Calculated properties

| Compound | Space group | Theory | Result |
|---|---|---|---|
| ZrSn₃O₈ | P4̄2₁m | DFT-HSE06 | theoretical bandgap energy 3.10 eV |
| monoclinic Ba₂BiSbO₆(011) surface | - | DFT-r2SCAN | surface energy 0.77 J m⁻² |